Calculated properties

alpha-alumina (space group No. 167), Oᵢ center, charge +1, spin 1/2, about C1 symmetry, nucleus: O with 1 O at 1.33 Å and 3 Al at 1.90 to 2.08 Å, 1.33 Å from the atom with the most spin
functional: HSE
¹⁷O isotropic hyperfine coupling constant: -18.0 MHz
axial component of the ¹⁷O hyperfine tensor, (A∥ − A_iso)/2: -36.5 MHz
¹⁷O quadrupolar coupling constant C_Q: -15.1 MHz
nuclear quadrupole coupling asymmetry η: 0.47
N↑ − N↓ in the atom's Voronoi cell: 0.178 electrons
PAW-sphere s spin population of the atom: 0.003 electrons

α-quartz SiO2 (space group P3221), Ga on Si's site next to interstitial H, charge -1, spin 1/2, about C1 symmetry, nucleus: O with 2 Si at 1.60 Å, 2.89 Å from the atom with the most spin
functional: HSE
remark: this charge is never the stable one
¹⁷O isotropic hyperfine coupling constant: -76.9 MHz
axial component of the ¹⁷O hyperfine tensor, (A∥ − A_iso)/2: -7.66 MHz
¹⁷O quadrupolar coupling constant C_Q: -5.78 MHz
nuclear quadrupole coupling asymmetry η: 0.10
N↑ − N↓ in the atom's Voronoi cell: 0.093 electrons
PAW-sphere s spin population of the atom: 0.008 electrons

zinc oxide, Ru_{Zn} center, charge +1, spin 5/2, about C3v symmetry, nucleus: O with 4 Zn at 1.95 to 1.97 Å, 4.98 Å from the atom with the most spin, mean of 9 alike
functional: DD-PBE0 on HSE06 geometries
¹⁷O isotropic hyperfine coupling constant: -0.55 MHz
axial component of the ¹⁷O hyperfine tensor, (A∥ − A_iso)/2: -0.22 MHz
¹⁷O quadrupolar coupling constant C_Q: -0.21 MHz
N↑ − N↓ in the atom's Voronoi cell: 0.004 electrons

anatase (titanium dioxide), V_{Ti} center, charge -3, spin 1/2, about C2v symmetry, nucleus: O with 3 Ti at 1.94 to 1.99 Å, 2.66 Å from the atom with the most spin, mean of 4 alike
functional: PBEsol on HSE06 geometries
remark: this charge is never the stable one
¹⁷O isotropic hyperfine coupling constant: -8.82 MHz
axial component of the ¹⁷O hyperfine tensor, (A∥ − A_iso)/2: -11.4 MHz
¹⁷O quadrupolar coupling constant C_Q: -1.14 MHz
N↑ − N↓ in the atom's Voronoi cell: 0.072 electrons

m-hafnium oxide, Oᵢ-Oᵢ pair, charge +1, spin 1/2, about C1 symmetry, nucleus: O with 1 O at 1.37 Å and 3 Hf at 2.21 to 2.82 Å, part of the defect and with the most spin
functional: r2SCAN on HSE06 geometries
remark: in a test radical the isotropic part was over 25% off the all-electron value
¹⁷O isotropic hyperfine coupling constant: -70.7 MHz
axial component of the ¹⁷O hyperfine tensor, (A∥ − A_iso)/2: -96.8 MHz

monoclinic IGZO (space group No. 10), V_{Zn}-N_{O} pair, Ga and Zn ordered in rows, charge -2, spin 1/2, on the O site with 2 Ga and 2 Zn at a mean 2.03 Å, about Cs symmetry, nucleus: O with 1 Ga at 2.06 Å and 3 In at 2.18 to 2.20 Å, 2.79 Å from the atom with the most spin, mean of 2 alike
functional: DD-PBE0 on HSE06 geometries
¹⁷O isotropic hyperfine coupling constant: -8.95 MHz
axial component of the ¹⁷O hyperfine tensor, (A∥ − A_iso)/2: -3.99 MHz
¹⁷O quadrupolar coupling constant C_Q: -0.71 MHz
N↑ − N↓ in the atom's Voronoi cell: 0.021 electrons

monoclinic ZrO2 (space group P21/c), C on O's site, charge +3, spin 1/2, on the O site with 3 Zr at a mean 2.09 Å, about C1 symmetry, nucleus: O with 1 C at 1.39 Å and 3 Zr at 2.21 to 2.65 Å, 1.39 Å from the atom with the most spin
functional: r2SCAN on HSE06 geometries
remark: in a test radical the isotropic part was over 25% off the all-electron value
¹⁷O isotropic hyperfine coupling constant: -19.2 MHz
axial component of the ¹⁷O hyperfine tensor, (A∥ − A_iso)/2: -14.1 MHz

bixbyite In2O3 (space group Ia-3), Mg on In's site, charge +1, spin 1, on the In site with 6 O at a mean 2.19 Å, about C1 symmetry, nucleus: O with 1 Mg at 2.06 Å and 2 In at 2.26 to 2.28 Å, 3.08 Å from the atom with the most spin
functional: HSE
remark: a lower, rearranged state exists
¹⁷O isotropic hyperfine coupling constant: -25.2 MHz
axial component of the ¹⁷O hyperfine tensor, (A∥ − A_iso)/2: -52.3 MHz
¹⁷O quadrupolar coupling constant C_Q: -11.7 MHz
nuclear quadrupole coupling asymmetry η: 0.15
N↑ − N↓ in the atom's Voronoi cell: 0.699 electrons
PAW-sphere s spin population of the atom: 0.011 electrons

antiferrodistortive strontium titanate, V_{Ti} center, charge -3, spin 1/2, about C1 symmetry, nucleus: O with 1 Ti at 1.94 Å and 4 Sr at 2.44 to 3.05 Å, with the most spin
functional: DD-PBE0 on HSE06 geometries
remark: this charge is never the stable one; some of the distortion may be the host's own
¹⁷O isotropic hyperfine coupling constant: -28.5 MHz
axial component of the ¹⁷O hyperfine tensor, (A∥ − A_iso)/2: -104 MHz
¹⁷O quadrupolar coupling constant C_Q: -12.0 MHz
N↑ − N↓ in the atom's Voronoi cell: 0.684 electrons

HfZrO4 (space group Pc), Ti on Hf's site, polar orthorhombic phase, Hf and Zr in alternate (001) planes, charge -1, spin 1/2, about C1 symmetry, nucleus: O with 2 Zr at 2.11 to 2.22 Å, 1 Ti at 2.14 Å and 1 Hf at 2.23 Å, 2.14 Å from the atom with the most spin
functional: PBEsol on HSE06 geometries
¹⁷O isotropic hyperfine coupling constant: 2.47 MHz
axial component of the ¹⁷O hyperfine tensor, (A∥ − A_iso)/2: -1.22 MHz
¹⁷O quadrupolar coupling constant C_Q: -1.45 MHz
N↑ − N↓ in the atom's Voronoi cell: 0.006 electrons

orthorhombic disilicon dinitride oxide (space group No. 36), C_{N}-C_{N} pair, charge +1, spin 1/2, about C1 symmetry, nucleus: O with 2 Si at 1.61 to 1.63 Å, 2.82 Å from the atom with the most spin
functional: r2SCAN on HSE06 geometries
remark: this charge is never the stable one; in a test radical the isotropic part was over 25% off the all-electron value
¹⁷O isotropic hyperfine coupling constant: -2.48 MHz
axial component of the ¹⁷O hyperfine tensor, (A∥ − A_iso)/2: -5.12 MHz